Calculations on the (110) surface of AlTaO4 [No. 109] (6.9 Å film) with DFT-r2SCAN yield a calculated E_gap of 3.87 eV.